| Formula | Symmetry | System | Functional | Remark | Result |
|---|---|---|---|---|---|
| Ta2CoRu5 | I4/mmm | - | RPA@r2SCAN | - | enthalpy of formation -0.17 eV atom⁻¹ |
| Co₄Ni | No. 71 | -1.2% equibiaxial strain in (100) | r2SCAN meta-GGA | - | lattice parameter a 2.490 Å; lattice constant b 3.464 Å; unit-cell edge length c 12.24 Å; D_calc 9.262 g cm⁻³; average nearest-neighbor distance 2.438 Å; shortest Ni–X distance (X in the first shell) 2.445 Å |
| SnGeSi₄ | No. 44 | - | DFT-LDA | doubtful: the gap is so narrow that the bands may be inverted | hole effective mass (harmonic mean over directions) 0.155 m_e |
| Zn₃Al₂O₆ | No. 160 | - | r2SCAN+rVV10 | - | computed minimum vertical band gap 2.196 eV |
| Re7Os | P-6m2 | - | PET-OMAD-S (machine-learned potential) | - | vt (polycrystal) 2.554 km s⁻¹; Debye temperature from elastic constants 349.5 K |
| FeIr₂Rh | No. 119 | P = 4 GPa | mBEEF | - | density of states within about 0.2 eV of the Fermi energy 0.710 states/eV per atom; avg. Fermi velocity vF 4.067 10⁵ m/s; spin polarization P close to the Fermi level 13.56 %; largest atomic spin magnetic moment 3.111 μ_B |
| Ca₂GeSiN₄ | No. 82 | - | DFT (PBEsol) | - | average electron effective mass 0.35 m_e |
| Y₂H₂SeS₃ | No. 6 | - | HSE06+D3 | - | largest normal-mode wavenumber at the simulation cell's Brillouin-zone center 2681 cm⁻¹; formation energy referenced to the Pmn21 phases of YHSe₂ and YHS₂ 2.057 meV atom⁻¹ |